We ran SevenNet-l3i5 (machine-learned potential) on CoNi4 (I4/mmm) and found that its wavenumber of the lowest-lying optical phonon at the Brillouin zone centre (negative if imaginary) is 127.6 1/cm. When Al3Co2 (P-3m1) is calculated with PET-OMat-S (machine-learned potential), the wavenumber of the lowest-lying optical phonon at the Brillouin zone centre (negative if imaginary) is 193.5 1/cm. We ran rVV10 on S2As2O9 (P21/c) (at 0.5 GPa) and found that its wavenumber of the lowest-lying optical phonon at the Brillouin zone centre (negative if imaginary) is 28.88 1/cm. When Cd5HgS3Te3 (Cm) is calculated with PET-MAD-S 1.6 (machine-learned potential), the wavenumber of the lowest-lying optical phonon at the Brillouin zone centre (negative if imaginary) is 23.35 1/cm. We ran PBEsol on TaNbNi (Fmmm) and found that its wavenumber of the lowest-lying optical phonon at the Brillouin zone centre (negative if imaginary) is 82.84 1/cm. We ran PBEsol on AlPbRh4Sc2 (P4/mmm) and found that its wavenumber of the lowest-lying optical phonon at the Brillouin zone centre (negative if imaginary) is 108.8 1/cm. We ran PET-OMat-S (machine-learned potential) on Y2Cr2B3 (C2/m) and found that its wavenumber of the lowest-lying optical phonon at the Brillouin zone centre (negative if imaginary) is 140.3 1/cm. We ran HSE06 on Sc2FeAlC (P4/mmm) and found that its wavenumber of the lowest-lying optical phonon at the Brillouin zone centre (negative if imaginary) is 95.88 1/cm.